## amorphous In-Ga-O with In:Ga = 1:2, Ga atom (neighbours O at 1.81, 1.85 and 1.87 Å; H at 1.59 Å; nearest metal In at 3.35 Å; 1.59 Å from the defect) at an O vacancy holding one H (charge -1; as H on metal; the missing O was bonded to 3 Ga; nearest metals Ga at 1.6 Å, Ga at 2.1 Å, Ga at 2.9 Å, In at 3.1 Å and In at 3.4 Å)
HSE06 ΔSCF on r2SCAN geometries results
remark: not checked against measurements; a learned potential made the glass; metals trap two of the electrons, and in HSE06 such forms are almost never as stable as charge +1; includes a lasting rearrangement of the glass; without the cell's charged background, about 0.2 eV higher per unit of positive charge
Ga 2p core-level shift (CLS) from the mean Ga binding energy in the pristine film: -0.17 eV

## β-Ga2O3 (space group C2/m), N on O's site next to Zr on Ga's site, charge 0, on the O site with 4 Ga at 1.87 to 2.07 Å and the Ga site with 6 O at 1.94 to 2.07 Å, atom: Ga with 5 O at 1.93 to 2.25 Å and 1 N at 1.95 Å, 2.0 Å from the defect
HSE06 ΔSCF on r2SCAN geometries results
remark: such values missed their lab check, which had only other elements
ΔEB(Ga 2p) relative to the same site in the perfect lattice: -0.33 eV
Ga 2p core-level binding energy shift relative to the average over Ga sites in the perfect crystal: -0.37 eV

## amorphous Ga-Zn-O with Ga:Zn = 5:1, Ga atom (neighbours O at 1.90, 1.92, 1.94 and 2.05 Å; H at 1.60 Å; nearest metal Ga at 2.80 Å; 1.6 Å from the defect) at two interstitial H from a split H2 (charge 0; as one H on metal and a hydroxyl; the metals nearest to either H are Ga at 1.6 Å, Ga at 2.4 Å, Ga at 2.5 Å, Zn at 2.8 Å and Ga at 3.0 Å)
r2SCAN ΔSCF results
remark: not checked against measurements; a learned potential made the glass
Ga 2p core-level shift (CLS) from the mean Ga binding energy in the pristine film: -0.50 eV